1. amorphous SiO2 with 4.1 OH per nm², O atom (in ClHHfO; bonded to H and Hf) of the adsorbed product of the step (O)2HfCl2* + H2O → (O)2HfCl(OH)* + HCl (earlier: HfCl4 binds at O-H and loses Cl as HCl, then the grafted group loses Cl as HCl to another O-H), coverage 0.69 per nm²: r2SCAN on r2SCAN+rVV10 geometries (remark: one small patch, and a learned potential made the glass; the surface is metastable, as it has a lower form; the product may have lower forms) Bader charge of O (ground state) -1.23 e, Bader charge of O (with the core hole, counting its charge) -0.72 e, adsorbate's gain of Bader electrons with the core hole (which overstates the charge transfer) 0.22